DFT results

r²SCAN predicts that A15 triniobium germanide has a lattice parameter a of 5.147 Å. As measured, Nb3Ge (Pm-3n) has a = 5.166 Å (β-W).